Computed values

Within r2SCAN, interstitial B at the Σ7 (321)[-111] symmetric tilt grain boundary in CsCl-type RuAl (one solute atom per 1.00 nm²) (remark: not checked against measurements) is found to have an interstitial segregation energy from bulk RuAl at the lowest-energy segregation site (negative if exothermic) of -1.48 eV.

Within r2SCAN, interstitial B at the metastable form of the coincidence interface of RuAl(110) with O-terminated α-quartz SiO2(0001) (most stable interstitial site, 1.26 nm² per solute atom, 10:6 coincidence of surface unit cells, 0° in-plane rotation, strain in SiO<sub>2</sub> of 1.1% and -1%) (remark: not checked against measurements; an idealized interface, with no sites tried inside the SiO2; the partner has distorted; the clean interface may be only metastable; may not be fully relaxed; the host has moments that may be an artifact; the interface was relaxed in a higher electronic state) is found to have a segregation energy referenced to an interstitial site in bulk RuAl (negative values favor segregation) of -1.59 eV.

Within PBEsol, interstitial N at the coincidence interface of RuAl(110) with Ta-terminated WC-type TaN(0001) (one solute atom per 1.51 nm², matched at 6:10 surface cells, rotated by 24.7°, TaN strained by 1.6% and -0.5%) (remark: not checked against measurements; an idealized interface, with no sites tried inside the TaN) is found to have an interstitial segregation energy from bulk RuAl at the lowest-energy segregation site (negative if exothermic) of -1.63 eV.

interstitial F at the coincidence interface of RuAl(110) with Si-terminated 3C-SiC(111) (one solute atom per 1.64 nm², matched at 13:20 surface cells, rotated by 16.1°, SiC strained by 0.8% and -1.3%) was studied in RPBE (remark: not checked against measurements; an idealized interface, with no sites tried inside the SiC), where its interstitial segregation energy from bulk RuAl at the lowest-energy segregation site (negative if exothermic) equals -2.86 eV.